Nb2WRuO8 in Cmm2, (001)-plane biaxial strain: -1%; PET-OMat-S (machine-learned potential); strain energy: 2.058 meV per atom; mean in-plane normal stress in the tension-positive convention: -2.672 GPa